DFT results

We ran r2SCAN+rVV10 on a bilayer of WSiGeN4 (N-Ge-N-W-N-Si-N from the bottom) on WSiGeN4 (N-Si-N-W-N-Ge-N from the bottom) in AbBcBbA CbBaBbC stacking (sites labeled bottom to top, uppercase for anions and lowercase for cations) (remark: not checked against measurements) and found that its stacking energy relative to AbBcBbA BaAcAaB is 38.22 meV per unit cell, its interlayer spacing d (between the facing atomic planes) is 2.946 angstrom, its interlayer shear mode (SM) frequency for rigid layers is 10.3 cm⁻¹ and its rigid-layer breathing mode frequency is 25.7 cm⁻¹. When a bilayer of MoSiGeN4 (N-Ge-N-Mo-N-Si-N from the bottom) on MoSi2N4 in AbBcBbA AcCbCcA stacking (site letters run upward, cations lowercase and anions uppercase, layers constrained to equal in-plane lattice constants) is calculated with rev-vdW-DF2 (remark: not checked against measurements), the stacking energy relative to AbBcBbA BaAcAaB is 71.47 meV per unit cell, the interlayer spacing d (between the facing atomic planes) is 3.422 angstrom and the Δφ (electrostatic potential in vacuum, above minus below) is 560.9 mV.